First-principles data

* In3Al2P2Bi3 (R3m, No. 160), on the lattice of In3Al2P2Sb3: MACE-MPA-0 (machine-learned potential) (remark: without LO-TO splitting) top zone-centre optical mode 332 cm-1
* Ba3Sc4O9 (R-3, No. 148), +3% biaxial strain in the (11-20) plane: r2SCAN (remark: without LO-TO splitting) top zone-centre optical mode 683 cm-1
* Mg2La2Ag2Si3Ge (C2, No. 5): PBEsol (remark: without LO-TO splitting) top zone-centre optical mode 414 cm-1
* AuGeBi (P3m1, No. 156): r2SCAN (remark: without LO-TO splitting) top zone-centre optical mode 149 cm-1
* Li2SnSe3 (Imm2, No. 44): HSE06 (remark: without LO-TO splitting) top zone-centre optical mode 350 cm-1
* CaPtN (P4_2/mmc, No. 131): r2SCAN (remark: without LO-TO splitting) top zone-centre optical mode 882 cm-1
* NiN (F-43m): PET-OMat-S (machine-learned potential) (remark: without LO-TO splitting) top zone-centre optical mode 515 cm-1
* Ba4Hf3O10 (I4/mmm), +1.5% shear strain between [100] and [001]: PET-OMat-S (machine-learned potential) (remark: without LO-TO splitting) top zone-centre optical mode 682 cm-1